DFT results

compound  symmetry  theory  result
Pt3PdGeSi3  #6  LAK  electronic DOS in a window of about ±0.4 eV centered on the Fermi energy 0.242 states/eV per atom
TiSnTe4  Imma  PBE  mean atomic volume 32 A^3/atom